Relaxed structures from a DFT study of interstitial N at the threading edge (a-type) dislocation in AlN (P63mc)

They can include metastable forms and reference structures, such as a clean host or a free molecule. Learned potentials proposed many of the starting structures, and made any amorphous part.

The defect in the dipole's cell (Al340N341, charge +3, net moment 2 μB), relaxed in r2SCAN:
681
Lattice="26.4386 0 -0.0002 1.6211 26.9622 -0.0001 0 0 9.9566" pbc="T T T"
Al 26.358 19.287 0.002
Al 23.57 18.891 0.055
Al 20.869 18.962 0.119
Al 24.255 21.942 0.053
N 8.991 9.056 1.829
N 22.209 16.206 1.844
N 19.908 22.034 1.82
N 22.179 0.145 1.9
N 18.905 0.182 1.899
N 25.482 0.25 1.898
N 2.369 0.419 1.896
N 15.585 0.361 1.894
N 5.688 0.589 1.896
N 12.267 0.561 1.895
N 8.977 0.66 1.897
N 20.561 2.813 1.892
N 23.798 2.823 1.893
N 0.635 2.927 1.894
N 17.314 2.895 1.894
N 3.952 3.095 1.896
N 14.012 3.072 1.895
N 7.311 3.298 1.9
N 10.66 3.29 1.899
N 19.001 5.512 1.889
N 22.183 5.471 1.887
N 25.374 5.512 1.889
N 2.165 5.635 1.895
N 15.794 5.633 1.894
N 5.464 5.851 1.905
N 12.509 5.85 1.904
N 8.993 6.253 1.929
N 20.658 8.18 1.879
N 23.727 8.172 1.879
N 17.611 8.28 1.879
N 26.788 8.261 1.879
N 3.356 8.447 1.877
N 14.621 8.464 1.876
N 6.232 8.736 1.854
N 11.75 8.743 1.853
N 22.198 10.871 1.873
N 25.188 10.921 1.873
N 19.216 10.951 1.873
N 1.7 11.101 1.874
N 16.279 11.143 1.875
N 4.603 11.357 1.87
N 13.376 11.374 1.868
N 7.495 11.613 1.857
N 10.485 11.617 1.857
N 20.727 13.605 1.869
N 23.681 13.575 1.868
N 17.823 13.828 1.876
N 26.604 13.754 1.873
N 3.069 14.009 1.874
N 14.909 14.041 1.872
N 5.995 14.227 1.867
N 11.983 14.239 1.866
N 8.989 14.305 1.865
N 25.096 16.378 1.869
N 19.358 16.51 1.88
N 1.539 16.667 1.882
N 16.438 16.715 1.876
N 4.48 16.87 1.875
N 13.492 16.891 1.871
N 7.477 16.976 1.871
N 10.496 16.983 1.87
N 23.585 18.963 1.906
N 26.37 19.307 1.883
N 18.045 19.369 1.872
N 2.885 19.505 1.882
N 15.074 19.539 1.876
N 5.914 19.625 1.878
N 12.043 19.644 1.876
N 8.979 19.673 1.876
N 27.413 22.046 1.896
N 16.872 22.12 1.884
N 4.192 22.21 1.89
N 7.38 22.307 1.886
N 10.549 22.326 1.884
N 13.71 22.263 1.883
N 22.149 24.404 1.915
N 25.517 24.52 1.905
N 18.767 24.615 1.892
N 2.42 24.717 1.898
N 15.455 24.821 1.892
N 5.711 24.877 1.893
N 12.199 24.946 1.891
N 8.963 24.964 1.891
N 20.964 19.209 1.975
N 24.094 21.789 1.963
Al 18.926 2.007 2.472
Al 22.181 1.967 2.473
Al 25.456 2.054 2.474
Al 2.324 2.211 2.475
Al 15.63 2.169 2.471
Al 5.657 2.386 2.475
Al 12.304 2.365 2.473
Al 8.982 2.468 2.475
Al 20.584 4.618 2.473
Al 23.785 4.625 2.474
Al 0.573 4.72 2.476
Al 17.376 4.699 2.474
Al 3.844 4.878 2.481
Al 14.119 4.864 2.478
Al 7.196 5.075 2.503
Al 10.773 5.074 2.5
Al 19.104 7.31 2.475
Al 22.191 7.267 2.475
Al 25.285 7.306 2.476
Al 1.919 7.424 2.479
Al 16.049 7.427 2.477
Al 4.92 7.611 2.478
Al 13.061 7.615 2.476
Al 7.743 7.899 2.475
Al 10.241 7.901 2.474
Al 20.685 9.967 2.476
Al 23.708 9.958 2.476
Al 17.69 10.075 2.476
Al 26.716 10.052 2.477
Al 3.235 10.245 2.476
Al 14.748 10.267 2.474
Al 6.134 10.518 2.474
Al 11.849 10.526 2.472
Al 8.991 10.761 2.477
Al 22.198 12.641 2.477
Al 19.216 12.729 2.476
Al 25.191 12.695 2.476
Al 1.693 12.892 2.475
Al 16.296 12.941 2.473
Al 4.598 13.147 2.473
Al 13.384 13.165 2.471
Al 7.51 13.368 2.475
Al 10.47 13.372 2.474
Al 23.698 15.321 2.481
Al 20.709 15.357 2.481
Al 26.624 15.527 2.479
Al 17.821 15.618 2.475
Al 3.077 15.799 2.477
Al 14.906 15.831 2.472
Al 6.008 16.001 2.475
Al 11.968 16.013 2.472
Al 8.988 16.076 2.473
Al 22.201 17.901 2.481
Al 25.097 18.123 2.491
Al 19.408 18.299 2.498
Al 1.487 18.456 2.484
Al 16.494 18.501 2.474
Al 4.44 18.653 2.476
Al 13.522 18.674 2.471
Al 7.46 18.756 2.472
Al 10.501 18.763 2.471
Al 25.931 21.042 2.49
Al 18.354 21.12 2.464
Al 2.655 21.277 2.475
Al 15.233 21.319 2.464
Al 5.819 21.406 2.471
Al 12.105 21.428 2.468
Al 8.968 21.456 2.469
Al 23.885 23.638 2.491
Al 20.405 23.742 2.48
Al 27.258 23.831 2.478
Al 17.038 23.908 2.463
Al 4.111 23.994 2.474
Al 7.356 24.094 2.471
Al 10.572 24.115 2.47
Al 13.787 24.053 2.468
Al 22.161 26.272 2.473
Al 25.479 26.343 2.476
Al 18.825 26.442 2.466
Al 2.369 26.51 2.475
Al 15.501 26.621 2.469
Al 5.682 26.67 2.473
Al 12.22 26.745 2.47
Al 8.964 26.761 2.472
Al 22.826 20.49 2.618
N 7.729 7.824 4.339
N 10.256 7.825 4.338
N 8.992 10.726 4.333
N 7.52 13.345 4.35
N 10.462 13.349 4.349
N 22.219 17.838 4.32
N 18.924 2.021 4.383
N 22.179 1.98 4.384
N 25.457 2.078 4.383
N 2.327 2.242 4.385
N 15.626 2.195 4.382
N 5.666 2.422 4.39
N 12.297 2.396 4.388
N 8.983 2.497 4.39
N 20.585 4.628 4.377
N 23.785 4.638 4.377
N 0.573 4.74 4.379
N 17.377 4.713 4.379
N 3.848 4.906 4.386
N 14.116 4.888 4.385
N 7.234 5.126 4.396
N 10.741 5.12 4.395
N 19.105 7.308 4.368
N 22.191 7.269 4.368
N 25.284 7.308 4.368
N 1.915 7.419 4.367
N 16.053 7.418 4.366
N 4.911 7.59 4.36
N 13.07 7.591 4.359
N 20.682 9.96 4.364
N 23.71 9.953 4.364
N 26.724 10.039 4.363
N 17.682 10.059 4.363
N 3.246 10.223 4.363
N 14.737 10.242 4.363
N 6.143 10.487 4.354
N 11.842 10.495 4.353
N 22.197 12.632 4.361
N 19.201 12.712 4.361
N 25.204 12.681 4.361
N 1.71 12.872 4.363
N 16.279 12.916 4.363
N 4.615 13.123 4.36
N 13.37 13.142 4.359
N 20.697 15.334 4.361
N 23.709 15.302 4.359
N 26.635 15.512 4.363
N 17.803 15.588 4.363
N 3.087 15.781 4.365
N 14.898 15.815 4.362
N 6.016 15.986 4.359
N 11.962 15.998 4.357
N 8.988 16.063 4.356
N 25.086 18.109 4.353
N 19.382 18.229 4.366
N 1.468 18.445 4.374
N 16.512 18.497 4.368
N 4.432 18.645 4.369
N 13.53 18.666 4.365
N 7.459 18.752 4.366
N 10.503 18.758 4.364
N 18.432 21.131 4.378
N 25.874 21.06 4.405
N 2.628 21.284 4.39
N 15.264 21.323 4.376
N 5.809 21.414 4.378
N 12.117 21.433 4.373
N 8.969 21.464 4.374
N 23.883 23.637 4.402
N 20.397 23.717 4.384
N 27.241 23.847 4.394
N 17.061 23.924 4.382
N 4.103 24.015 4.386
N 7.356 24.113 4.381
N 10.576 24.132 4.379
N 13.798 24.068 4.38
N 22.155 26.27 4.392
N 25.476 26.363 4.39
N 2.366 26.538 4.387
N 18.823 26.466 4.378
N 15.504 26.645 4.383
N 5.685 26.699 4.385
N 8.967 26.786 4.384
N 12.222 26.768 4.383
N 22.736 20.581 4.551
Al 5.445 5.851 4.943
Al 12.526 5.85 4.941
Al 8.988 6.265 4.866
Al 18.904 0.226 4.962
Al 22.185 0.184 4.963
Al 25.493 0.289 4.964
Al 15.57 0.408 4.961
Al 2.375 0.452 4.963
Al 5.691 0.613 4.961
Al 12.258 0.587 4.959
Al 8.975 0.677 4.959
Al 20.563 2.84 4.96
Al 17.313 2.925 4.958
Al 23.802 2.851 4.96
Al 0.637 2.956 4.96
Al 3.95 3.121 4.96
Al 14.009 3.1 4.957
Al 7.312 3.319 4.955
Al 10.656 3.312 4.953
Al 19.008 5.524 4.958
Al 22.185 5.485 4.959
Al 25.371 5.526 4.958
Al 2.152 5.647 4.956
Al 15.807 5.642 4.954
Al 20.659 8.176 4.961
Al 23.727 8.169 4.961
Al 17.615 8.272 4.961
Al 26.785 8.256 4.962
Al 3.348 8.437 4.963
Al 14.629 8.451 4.961
Al 6.231 8.722 4.96
Al 11.751 8.728 4.958
Al 8.992 9.02 4.962
Al 19.207 10.93 4.965
Al 22.198 10.854 4.966
Al 25.196 10.904 4.966
Al 1.711 11.082 4.964
Al 16.268 11.118 4.961
Al 4.614 11.339 4.962
Al 13.366 11.356 4.96
Al 7.505 11.595 4.963
Al 10.476 11.599 4.962
Al 23.693 13.541 4.972
Al 20.715 13.567 4.971
Al 26.625 13.726 4.967
Al 17.799 13.787 4.964
Al 3.09 13.985 4.964
Al 14.889 14.016 4.961
Al 6.011 14.209 4.962
Al 11.967 14.221 4.961
Al 8.989 14.294 4.961
Al 22.213 16.14 4.995
Al 25.117 16.336 4.98
Al 19.321 16.42 4.978
Al 1.56 16.64 4.97
Al 16.418 16.688 4.966
Al 4.495 16.852 4.967
Al 13.478 16.873 4.963
Al 7.482 16.967 4.963
Al 10.49 16.973 4.962
Al 20.932 18.89 4.985
Al 23.574 18.856 4.967
Al 18.046 19.341 4.993
Al 26.365 19.28 4.993
Al 2.883 19.491 4.976
Al 15.071 19.525 4.968
Al 5.914 19.621 4.968
Al 12.04 19.638 4.964
Al 8.978 19.671 4.964
Al 24.194 21.855 4.964
Al 16.859 22.139 4.973
Al 27.424 22.064 4.984
Al 4.195 22.224 4.97
Al 7.381 22.318 4.964
Al 10.549 22.334 4.962
Al 13.708 22.272 4.964
Al 22.166 24.458 4.979
Al 25.541 24.574 4.975
Al 18.726 24.702 4.97
Al 2.429 24.751 4.969
Al 5.715 24.901 4.965
Al 15.441 24.85 4.963
Al 8.964 24.981 4.962
Al 12.194 24.964 4.961
Al 19.869 22.093 5.08
Al 22.49 20.549 6.655
N 6.232 8.736 6.833
N 11.75 8.743 6.831
N 8.991 9.056 6.808
N 4.603 11.357 6.848
N 13.376 11.375 6.846
N 7.495 11.613 6.836
N 10.485 11.617 6.835
N 20.73 13.611 6.849
N 23.68 13.581 6.847
N 5.995 14.227 6.846
N 11.983 14.239 6.844
N 8.989 14.305 6.843
N 13.494 16.892 6.85
N 7.477 16.976 6.849
N 10.496 16.983 6.848
N 23.567 18.995 6.814
N 20.983 19.177 6.79
N 22.177 0.149 6.878
N 18.905 0.188 6.877
N 25.48 0.249 6.876
N 2.368 0.418 6.874
N 15.585 0.367 6.873
N 5.688 0.588 6.874
N 12.267 0.561 6.874
N 8.978 0.659 6.875
N 20.561 2.816 6.871
N 23.798 2.824 6.871
N 0.634 2.927 6.872
N 17.313 2.898 6.872
N 3.952 3.095 6.875
N 14.012 3.074 6.874
N 7.311 3.297 6.878
N 10.66 3.291 6.878
N 19.001 5.513 6.867
N 22.183 5.473 6.865
N 25.374 5.512 6.867
N 2.165 5.636 6.873
N 15.794 5.634 6.873
N 5.464 5.851 6.884
N 12.509 5.851 6.882
N 8.993 6.253 6.907
N 20.658 8.181 6.858
N 23.728 8.173 6.858
N 17.611 8.281 6.858
N 26.788 8.262 6.858
N 3.356 8.447 6.855
N 14.621 8.464 6.854
N 22.198 10.874 6.852
N 25.187 10.924 6.852
N 19.217 10.954 6.852
N 1.699 11.103 6.853
N 16.279 11.144 6.853
N 17.824 13.829 6.854
N 26.602 13.76 6.852
N 3.068 14.01 6.853
N 14.909 14.042 6.85
N 22.212 16.235 6.855
N 25.092 16.395 6.855
N 19.358 16.51 6.86
N 1.538 16.67 6.858
N 16.44 16.718 6.854
N 4.48 16.87 6.853
N 26.357 19.315 6.873
N 18.065 19.375 6.863
N 2.878 19.504 6.861
N 15.084 19.54 6.854
N 5.912 19.625 6.857
N 12.046 19.644 6.854
N 8.98 19.673 6.855
N 24.026 21.794 6.872
N 20.134 21.929 6.858
N 27.383 22.039 6.887
N 16.911 22.117 6.866
N 4.184 22.207 6.871
N 7.378 22.306 6.865
N 10.552 22.325 6.863
N 13.722 22.261 6.864
N 22.151 24.419 6.893
N 25.509 24.516 6.889
N 18.767 24.631 6.872
N 2.415 24.714 6.877
N 15.459 24.819 6.87
N 5.709 24.876 6.872
N 12.201 24.945 6.869
N 8.963 24.963 6.87
Al 13.385 13.166 7.449
Al 13.529 18.676 7.449
Al 10.503 18.763 7.449
Al 25.843 21.05 7.449
Al 18.452 21.137 7.436
Al 15.258 21.32 7.446
Al 5.815 21.405 7.449
Al 12.112 21.427 7.447
Al 8.969 21.456 7.448
Al 23.866 23.612 7.45
Al 20.406 23.698 7.437
Al 17.051 23.911 7.445
Al 7.356 24.094 7.45
Al 10.573 24.115 7.448
Al 13.791 24.052 7.447
Al 25.475 26.341 7.45
Al 18.825 26.438 7.449
Al 15.504 26.621 7.448
Al 12.221 26.744 7.449
Al 8.964 26.76 7.45
Al 18.925 2.009 7.45
Al 22.18 1.968 7.451
Al 25.455 2.054 7.452
Al 2.323 2.21 7.453
Al 15.63 2.17 7.451
Al 5.656 2.386 7.454
Al 12.304 2.365 7.452
Al 8.982 2.468 7.454
Al 20.584 4.62 7.451
Al 23.785 4.626 7.452
Al 0.573 4.72 7.454
Al 17.376 4.701 7.452
Al 3.844 4.878 7.459
Al 14.119 4.864 7.456
Al 7.196 5.075 7.481
Al 10.773 5.074 7.478
Al 19.104 7.311 7.454
Al 22.191 7.268 7.453
Al 25.285 7.307 7.455
Al 1.919 7.424 7.457
Al 16.049 7.428 7.455
Al 4.919 7.611 7.457
Al 13.061 7.615 7.455
Al 7.743 7.9 7.455
Al 10.241 7.901 7.454
Al 20.686 9.969 7.454
Al 23.708 9.96 7.455
Al 17.691 10.077 7.454
Al 26.716 10.053 7.455
Al 3.234 10.246 7.454
Al 14.748 10.268 7.452
Al 6.133 10.518 7.452
Al 11.849 10.526 7.451
Al 8.991 10.761 7.456
Al 22.198 12.645 7.456
Al 19.218 12.734 7.455
Al 25.19 12.699 7.456
Al 1.691 12.895 7.453
Al 16.297 12.942 7.451
Al 4.598 13.147 7.452
Al 7.51 13.368 7.454
Al 10.471 13.373 7.453
Al 23.698 15.332 7.462
Al 20.711 15.368 7.463
Al 26.619 15.538 7.457
Al 17.823 15.621 7.455
Al 3.075 15.801 7.454
Al 14.908 15.834 7.45
Al 6.008 16.002 7.453
Al 11.969 16.014 7.451
Al 8.988 16.076 7.451
Al 22.219 17.962 7.479
Al 25.051 18.161 7.458
Al 19.445 18.31 7.451
Al 1.472 18.459 7.462
Al 16.509 18.507 7.454
Al 4.435 18.653 7.454
Al 7.459 18.756 7.451
Al 2.637 21.275 7.451
Al 27.247 23.828 7.455
Al 4.107 23.993 7.452
Al 22.159 26.272 7.451
Al 2.366 26.508 7.452
Al 5.682 26.669 7.451
N 19.106 7.309 9.346
N 22.191 7.27 9.347
N 25.283 7.309 9.346
N 1.914 7.421 9.345
N 16.054 7.419 9.344
N 4.91 7.59 9.338
N 13.072 7.591 9.337
N 7.728 7.824 9.318
N 10.257 7.825 9.317
N 20.683 9.962 9.342
N 23.709 9.955 9.342
N 26.723 10.042 9.342
N 17.683 10.06 9.342
N 3.245 10.224 9.341
N 14.738 10.243 9.341
N 6.142 10.487 9.332
N 11.842 10.495 9.331
N 8.992 10.726 9.311
N 22.196 12.639 9.34
N 19.204 12.717 9.34
N 25.199 12.689 9.339
N 1.708 12.874 9.341
N 16.279 12.916 9.341
N 4.614 13.124 9.339
N 13.37 13.142 9.337
N 7.519 13.345 9.328
N 10.462 13.349 9.327
N 23.7 15.322 9.335
N 20.696 15.35 9.337
N 26.631 15.52 9.341
N 17.801 15.589 9.343
N 3.084 15.783 9.344
N 14.897 15.815 9.34
N 6.015 15.986 9.338
N 11.961 15.998 9.336
N 8.988 16.063 9.335
N 22.187 17.939 9.346
N 25.053 18.133 9.337
N 19.387 18.235 9.34
N 16.505 18.494 9.345
N 4.43 18.645 9.348
N 13.529 18.667 9.343
N 7.458 18.752 9.344
N 10.503 18.759 9.342
N 18.442 21.137 9.346
N 18.922 2.022 9.362
N 22.179 1.984 9.362
N 25.459 2.082 9.361
N 2.328 2.243 9.363
N 15.626 2.193 9.362
N 5.666 2.422 9.368
N 12.297 2.395 9.367
N 8.984 2.497 9.368
N 20.584 4.63 9.355
N 23.785 4.64 9.355
N 0.573 4.742 9.357
N 17.376 4.713 9.357
N 3.849 4.907 9.364
N 14.116 4.887 9.363
N 7.234 5.126 9.375
N 10.742 5.119 9.373
N 1.461 18.446 9.352
N 25.845 21.074 9.389
N 2.625 21.283 9.365
N 15.271 21.325 9.354
N 5.808 21.414 9.356
N 12.119 21.434 9.351
N 8.969 21.464 9.352
N 20.399 23.739 9.355
N 23.89 23.664 9.388
N 17.063 23.926 9.362
N 27.241 23.853 9.372
N 4.102 24.015 9.364
N 7.356 24.113 9.359
N 10.577 24.132 9.357
N 13.799 24.068 9.358
N 22.157 26.281 9.373
N 25.479 26.378 9.365
N 2.367 26.54 9.364
N 18.824 26.459 9.364
N 15.504 26.644 9.362
N 5.685 26.699 9.364
N 8.967 26.786 9.362
N 12.222 26.768 9.362
N 22.81 20.715 9.635
N 21.544 20.742 9.65
Al 8.988 6.266 9.843
Al 18.9 0.225 9.937
Al 22.185 0.189 9.94
Al 25.496 0.296 9.941
Al 15.574 0.401 9.936
Al 2.375 0.454 9.941
Al 5.691 0.613 9.939
Al 12.259 0.586 9.937
Al 8.976 0.676 9.937
Al 20.563 2.841 9.938
Al 17.312 2.924 9.936
Al 23.803 2.853 9.938
Al 0.638 2.958 9.938
Al 3.951 3.121 9.938
Al 14.01 3.099 9.935
Al 7.312 3.319 9.933
Al 10.656 3.312 9.931
Al 19.008 5.525 9.936
Al 22.185 5.486 9.937
Al 25.371 5.527 9.936
Al 2.153 5.648 9.934
Al 15.807 5.643 9.932
Al 12.526 5.85 9.919
Al 5.445 5.851 9.921
Al 20.66 8.177 9.939
Al 23.727 8.171 9.94
Al 17.615 8.273 9.939
Al 26.785 8.258 9.94
Al 3.348 8.438 9.941
Al 14.629 8.451 9.939
Al 6.231 8.722 9.938
Al 11.752 8.727 9.936
Al 8.992 9.018 9.939
Al 19.209 10.933 9.942
Al 22.198 10.859 9.944
Al 25.194 10.909 9.943
Al 1.71 11.084 9.942
Al 16.268 11.119 9.94
Al 4.613 11.339 9.94
Al 13.366 11.355 9.939
Al 7.505 11.595 9.941
Al 10.476 11.598 9.94
Al 20.717 13.58 9.948
Al 23.688 13.555 9.949
Al 26.623 13.731 9.944
Al 17.799 13.789 9.942
Al 3.089 13.986 9.942
Al 14.889 14.016 9.939
Al 6.01 14.209 9.941
Al 11.967 14.221 9.939
Al 8.989 14.294 9.939
Al 22.206 16.184 9.944
Al 19.318 16.435 9.947
Al 1.558 16.641 9.948
Al 16.417 16.689 9.943
Al 4.494 16.852 9.945
Al 13.477 16.874 9.941
Al 7.481 16.967 9.941
Al 10.49 16.973 9.94
Al 18.04 19.352 9.941
Al 15.07 19.528 9.944
Al 5.913 19.621 9.945
Al 12.04 19.639 9.941
Al 8.978 19.671 9.941
Al 20.04 21.994 9.895
Al 16.888 22.133 9.934
Al 27.426 22.068 9.948
Al 4.194 22.224 9.946
Al 7.381 22.317 9.942
Al 10.55 22.334 9.94
Al 13.713 22.271 9.938
Al 22.152 24.469 9.942
Al 25.549 24.599 9.945
Al 18.751 24.671 9.929
Al 2.431 24.754 9.947
Al 15.447 24.847 9.938
Al 5.716 24.902 9.943
Al 8.964 24.981 9.94
Al 12.195 24.963 9.939
Al 25.112 16.348 9.95
Al 2.88 19.491 9.952
